Computed values

Calculations on BaZnBiH (P3m1) (on the lattice of SrZnBiH) with WC yield a calculated energy gap of 0.7 eV.